First-principles data

An In atom (neighbours O at 2.00, 2.05 and 2.23 Å; nearest metal In at 3.07 Å; 2.52 Å from the defect) with the most spin in its sphere at an O vacancy holding one H (charge 0; as H on metal; the missing O was bonded to 1 In and 3 Zn; nearest metals Zn at 1.9 Å, Zn at 2.1 Å, Zn at 2.3 Å, In at 2.5 Å and Ga at 3.7 Å) in melt-quenched amorphous InGaZnO$_4$ (quench rate 270 K/ps) was studied in LAK on r2SCAN geometries (remark: not checked against measurements; a learned potential made the glass; the structure isn't a minimum in HSE06; the isotropic part lacks core polarization; this form is never the stable one in HSE06), where its ¹¹⁵In hyperfine tensor average (A$_{xx}$ + A$_{yy}$ + A$_{zz}$)/3 equals 5618 MHz, its A$_{min}$(¹¹⁵In) (hyperfine principal value of smallest magnitude) equals 5505 MHz, its principal ¹¹⁵In hyperfine coupling constant of intermediate magnitude equals 5511 MHz and its largest-magnitude principal value of the ¹¹⁵In hyperfine tensor equals 5838 MHz.